Simulation summary

r²SCAN gives PdGdP [P6_3/mmc] a reflectance (450 nm) of 38 %, a reflectance (550 nm) of 44 %, a reflectance (633 nm) of 51 % and a reflectance (650 nm) of 51 %.